Calculated properties

Si3C in P-4m2 by PBEsol → density of states within about 0.4 eV of the Fermi level 0.157 states/eV per atom
WGeSi in I4mm by PBE → density of states within about 0.4 eV of the Fermi level 0.198 states/eV per atom
ZrRuNiSi₂ in F222 by PBE → density of states within about 0.4 eV of the Fermi level 0.502 states/eV per atom
GeSiCSn in R3m, Ga_Si center, substituted fraction x = 1/7 by PBE → density of states within about 0.4 eV of the Fermi level 0.109 states/eV per atom
Ti₄Co₇Ge₆ in Im3̄m by PBEsol (remark: doubtful) → density of states within about 0.4 eV of the Fermi level 0.618 states/eV per atom
AuBe5-type HfNi₅, Pt_Ni center (6-fold site), substituted fraction x = 1/20 by PBE (remark: doubtful) → density of states within about 0.4 eV of the Fermi level 1.103 states/eV per atom, spin polarisation near the Fermi level -14.94 %
KCd₁₃ in Fm3̄c, In_Cd center (12-fold site), substituted fraction x = 1/26 by PBE (remark: doubtful: the k-mesh, or the interpolation on it, may be too coarse) → density of states within about 0.4 eV of the Fermi level 0.229 states/eV per atom
ordered Ta₀.₃₇₅Nb₀.₆₂₅N in P3m1, O_N center (site 1 of 8), O doping level: 12.5% by SCAN → density of states within about 0.4 eV of the Fermi level 0.183 states/eV per atom
ordered Zr₀.₅Ti₀.₅N in P4/mmm, Oᵢ⁰ center, periodic cell with 32 atoms by PBE → density of states within about 0.4 eV of the Fermi level 0.409 states/eV per atom
CrMo₃C₂N₂ in P6̄m2, N_C⁰ center, periodic cell with 32 atoms by r2SCAN → density of states within about 0.4 eV of the Fermi level 0.413 states/eV per atom
Ti₃Mo₃C₂N₄ in P3m1, O_N center (site 1 of 4), O doping level: 8.33% by r2SCAN → density of states within about 0.4 eV of the Fermi level 0.425 states/eV per atom
ZrHf₅C₆ in C2/m by PBEsol → density of states within about 0.4 eV of the Fermi level 0.148 states/eV per atom